Calculated properties

## Gd2S3-type Y2O3, (001) slab, 12.8 Å film
r²SCAN results
E_vac − E_CBM: 1.3 eV
measured: Y2O3 (Ia-3): electron affinity 1.84 eV

## Yb2Si2O7, (110)-oriented slab, about 11 Å thick
PBEsol results
remark: 4f levels left out
E_vac − E_CBM: 2.6 eV